Computed values

Ziman's formula (on r²SCAN's electron-phonon coupling, with PBEsol's spin-orbit correction) predicts that KIn5Te6 [P-3m1] (spin-orbit: if heavy) has a r2SCAN phonon-limited temperature coefficient of resistivity α at 300 K with any correction for spin-orbit coupling of 0.341 % per K.
Ziman's formula (on r²SCAN's electron-phonon coupling, with PBEsol's spin-orbit correction) gives OsIr3Al4 [R-3m] a r2SCAN phonon-limited temperature coefficient of resistivity α at 300 K with any correction for spin-orbit coupling of 0.402 % per K.
Ziman's formula (on r²SCAN's electron-phonon coupling, with PBEsol's spin-orbit correction) predicts that Li2PtGe [F-43m] (spin-orbit: if heavy) has a r2SCAN phonon-limited temperature coefficient of resistivity α at 300 K with any correction for spin-orbit coupling of 0.362 % per K.
Ziman's formula (on r²SCAN's electron-phonon coupling, with PBEsol's spin-orbit correction) predicts that TaMoN [P4/nmm] has a r2SCAN phonon-limited temperature coefficient of resistivity α at 300 K with any correction for spin-orbit coupling of 0.387 % per K.
Ziman's formula (on r²SCAN's electron-phonon coupling, with PBEsol's spin-orbit correction) predicts that HfNbAs [Pnma] (spin-orbit: if heavy) has a r2SCAN phonon-limited temperature coefficient of resistivity α at 300 K with any correction for spin-orbit coupling of 0.366 % per K.
Ziman's formula (on r²SCAN's electron-phonon coupling, with PBEsol's spin-orbit correction) predicts that TiBi₄ [P4/mcc] has a r2SCAN phonon-limited temperature coefficient of resistivity α at 300 K with any correction for spin-orbit coupling of 0.343 % per K.
Ziman's formula (on r²SCAN's electron-phonon coupling, with PBEsol's spin-orbit correction) predicts that Mg₄PtCu [I422] (spin-orbit: if heavy) has a r2SCAN phonon-limited temperature coefficient of resistivity α at 300 K with any correction for spin-orbit coupling of 0.365 % per K.
Ziman's formula (on r²SCAN's electron-phonon coupling, with PBEsol's spin-orbit correction) predicts that Au3In2Ga [Cmcm] has a r2SCAN phonon-limited temperature coefficient of resistivity α at 300 K with any correction for spin-orbit coupling of 0.340 % per K.
Ziman's formula (on r²SCAN's electron-phonon coupling, with PBEsol's spin-orbit correction) predicts that Lu₃HfN₄ [Pm3̄m] (spin-orbit: if heavy) has a r2SCAN phonon-limited temperature coefficient of resistivity α at 300 K with any correction for spin-orbit coupling of 0.440 % per K.
Ziman's formula (on r²SCAN's electron-phonon coupling, with PBEsol's spin-orbit correction) predicts that In2AsTe [R-3m] (spin-orbit: if heavy) has a r2SCAN phonon-limited temperature coefficient of resistivity α at 300 K with any correction for spin-orbit coupling of 0.348 % per K.
Ziman's formula (on r²SCAN's electron-phonon coupling, with PBEsol's spin-orbit correction) gives YThAs₂ [I4₁/amd] a r2SCAN phonon-limited temperature coefficient of resistivity α at 300 K with any correction for spin-orbit coupling of 0.358 % per K.
Ziman's formula (on r²SCAN's electron-phonon coupling, with PBEsol's spin-orbit correction) predicts that CaHfSb [P4/nmm] (spin-orbit: if heavy) has a r2SCAN phonon-limited temperature coefficient of resistivity α at 300 K with any correction for spin-orbit coupling of 0.349 % per K.
Ziman's formula (on r²SCAN's electron-phonon coupling, with PBEsol's spin-orbit correction) predicts that Hf₂CdC [P6₃/mmc] (spin-orbit: if heavy) has a r2SCAN phonon-limited temperature coefficient of resistivity α at 300 K with any correction for spin-orbit coupling of 0.381 % per K.
Ziman's formula (on r²SCAN's electron-phonon coupling, with PBEsol's spin-orbit correction) predicts that Sc₃Pd₇Au₂ [Cmmm] (spin-orbit: if heavy) has a r2SCAN phonon-limited temperature coefficient of resistivity α at 300 K with any correction for spin-orbit coupling of 0.367 % per K.
Ziman's formula (on r²SCAN's electron-phonon coupling, with PBEsol's spin-orbit correction) predicts that Li₂PtSi [F4̄3m] (spin-orbit: if heavy) has a r2SCAN phonon-limited temperature coefficient of resistivity α at 300 K with any correction for spin-orbit coupling of 0.382 % per K.
Ziman's formula (on r²SCAN's electron-phonon coupling, with PBEsol's spin-orbit correction) gives Hf5CuSn3 [P63/mcm] (spin-orbit: if heavy) a r2SCAN phonon-limited temperature coefficient of resistivity α at 300 K with any correction for spin-orbit coupling of 0.341 % per K.